When hcp-Ru STGB (11-24)[1-100] with Sn solute (lowest-energy site, one solute atom per 0.65 nm²) is calculated with r²SCAN, the nearest Ru neighbor distance of the Sn solute is 2.79 Å, the Bader partial charge of the Sn impurity atom is 0.53 e and the Voronoi cell volume of the Sn solute is 16.7 Å³.